{"formula": "amorphous Ta2O5 surface with 4.7 OH groups per nm² after bis(tert-butylimido)bis(dimethylamido)molybdenum reacts with O-H* to form O-Mo(NtBu)2(NMe2)* and release dimethylamine", "case": "reaction Mo(NtBu)2(NMe2)* + H2 → MoH(NtBu)2* + HNMe2, surface cell area 1.27 nm²", "xc": "r2SCAN+rVV10", "remark": "one patch of a glass that a learned potential made; the reference surface relaxed to a lower form; the slab has a lower form", "d_Mo-H (new bond, product state) [Å]": 1.71}